Simulation summary

InGaZnO4 in a low-density amorphous state at 4.75 g/cm³, O atom (bonded to 1 In, 1 Ga and 1 Zn; 3.48 Å from the defect) at an O vacancy holding one H (charge +1; as H on metal; the missing O was bonded to 1 Ga and 2 Zn; nearest metals Ga at 1.8 Å, Zn at 2.1 Å, Zn at 2.8 Å, In at 3.1 Å and Ga at 3.7 Å)
functional: HSE06 on r2SCAN geometries
remark: such values missed their lab check; a learned potential made the glass
nuclear quadrupole coupling constant C_Q of ¹⁷O: 4.78 MHz

amorphous In-Ga-Zn oxide (In:Ga:Zn = 4:1:1), O atom (bonded to 3 In; 3.03 Å from the defect) at interstitial H (charge +1; as a hydroxyl; nearest metals Ga at 2.4 Å, In at 2.7 Å, In at 2.7 Å, Ga at 2.9 Å and Ga at 3.1 Å)
functional: DFT (r2SCAN)
remark: such values missed their lab check; a learned potential made the glass
nuclear quadrupole coupling constant C_Q of ¹⁷O: 4.74 MHz
η_Q: 0.52

a-InGaZnO (In:Ga:Zn = 10:1:1), O atom (bonded to 4 In; 3.00 Å from the defect) at interstitial H (charge -1; as a hydroxyl; nearest metals In at 2.4 Å, In at 2.5 Å, In at 2.6 Å, In at 2.9 Å and In at 3.1 Å)
functional: DFT (r2SCAN)
remark: such values missed their lab check; a learned potential made the glass; it may ionize in a larger cell; metals trap two of the electrons, and in HSE06 such forms are almost never as stable as charge +1
nuclear quadrupole coupling constant C_Q of ¹⁷O: 2.62 MHz
η_Q: 0.69

a-In-Zn-O (cation ratio In:Zn = 1:3), O atom (bonded to 4 Zn; 2.96 Å from the defect) at interstitial H (charge -1; as H on metal; nearest metals Zn at 1.7 Å, Zn at 1.8 Å, Zn at 2.5 Å, Zn at 2.6 Å and Zn at 3.0 Å)
functional: LAK on r2SCAN geometries
remark: such values missed their lab check; a learned potential made the glass; usually not the lowest form at this charge; includes a lasting rearrangement of the glass
nuclear quadrupole coupling constant C_Q of ¹⁷O: -3.58 MHz